First-principles data

Formula; Symmetry; Functional; net magnetization [μB per atom]
Ca2MgB2O6; C2/m, No. 12; r2SCAN+rVV10; 0.0
BaGe2S5; P31m, No. 157; r2SCANh; 0.0
AuNiMn2Sb2; I-42d, No. 122; r²SCAN; 1.5
ThCCl; C2/m; r2SCAN+rVV10; 0.0
MoNiRbF6; F-43m, No. 216; r2SCANh; 0.6
Cd3BeS4; P63mc; r2SCAN+rVV10; 0.0
Fe2Ni3Te2O12; R3, No. 146; r²SCAN; 0.0
RuSr2NaO6; P2_1/c, No. 14; PBE; 0.1